{"compound": "KNa5(C2O4)3", "space_group": "#2", "method": "r2SCAN+rVV10", "heat of formation [eV/atom]": -1.68}
{"compound": "Rb2Si4O9", "space_group": "#176", "method": "r2SCAN+rVV10", "cell volume per atom [Å3/atom]": 12.4}